Calculations on an O atom (of a hydroxyl; neighbours In at 2.12 Å (which has 6 O), In at 2.14 Å (6 O); H at 0.980 Å; 0.98 Å from the defect) at interstitial H (charge +1; as a hydroxyl; nearest metals Ga at 2.5 Å, Ga at 2.5 Å, In at 2.7 Å, In at 2.7 Å and In at 3.0 Å) in amorphous InGaZnO4 (cooled at 3 K/ps) (1 eV broadening, energy scale calibrated to ZnO's measured peak) with r2SCAN with half a core hole (remark: such values missed their lab check; a learned potential made the glass) yield an oxygen K-edge XAS onset (0.25 Mb cross-section threshold) of 533.58 eV, an E_centroid (O K-edge XAS, 528–548 eV) of 540.08 eV, a position of the 1st of 2 absorption peaks at the O K edge of 535.1 eV and a photon energy of O K-edge absorption peak 2 of 2 of 539.8 eV.